Nb₅NiGe₃ in P6₃/mcm, (112̄2) facet
functional: DFT (r2SCAN)
surface energy: 2.09 J/m2

Na₂CaCu₂GeSiSe₆ in P1
functional: r2SCAN+rVV10
density: 4.25 g/cm³
cohesive energy: 3.78 eV/atom

TlAgZn₁₄S₁₆ in Cm
functional: r2SCANh
calculated band gap with spin-orbit coupling: 1.64 eV
density: 4.46 g/cm³
energy above competing phases: 20 meV/atom

K5CuSb2 in R-3m
functional: hybrid DFT (HSE06)
calculated band gap: 1.50 eV

Mg₃Co₄GaSnGe₃ in P4/nmm
functional: DFT (r2SCAN)
shear modulus: 53 GPa
Young's modulus: 133 GPa

Ga₃Se₄ in P4̄3m
functional: r2SCAN+rVV10
net moment: 0.00 μB/atom

Ba₃PO₄N in P2₁/c
functional: DFT (r2SCAN)
energy of formation: -2.63 eV/atom

SrCO₃·H₂O in Cmcm
functional: r2SCAN+rVV10
density: 2.94 g/cm³
cohesive energy: 5.10 eV/atom

HfTi2TaNbC4N in Cm, dilute Cu solute
functional: DFT (r2SCAN)
heat of solution of Cu: 2.77 eV
heat of solution of Cu at saturation: 2.77 eV
change of volume by one atom of Cu: 1.3 Å³
excess of the heat at saturation over that from the element: 0.00 eV

Na₂CdTe₂ in Cmc2₁, Hᵢ defect
functional: r2SCAN+rVV10
binding energy of one added H atom: -1.76 eV
volume that one added H atom takes up: 1.0 Å³
change of the cell's net moment with one H atom added: 1 μB

MnFe₃Al in P2₁/c
functional: DFT (r2SCAN)
energy of formation: -0.09 eV/atom

CdBe₄Te₅ in I4̄m2
functional: an optimally tuned hybrid (PBE-based)
tuned share of exact exchange at short range: 36.2 %
spread of the Wannier function that it's tuned on: 3.31 Å²

Hf₂IrHg in P4/nmm, (001) facet
functional: DFT (r2SCAN)
surface energy: 0.78 J/m2

HfSi₂₃O₄₈ in C2/m
functional: r2SCAN0
volume: 7.8 Å³/atom

Ru4Pt3 in Pnma, (100) surface
functional: RPBE
adsorption energy of F by RPBE: 1.12 eV

Sc₃Mn₁₈Sn₁₉ in C2/m
functional: DFT (r2SCAN)
density: 7.32 g/cm³
energy above competing phases: 32 meV/atom
cohesive energy: 3.42 eV/atom
states at Fermi level: 0.62 per eV per atom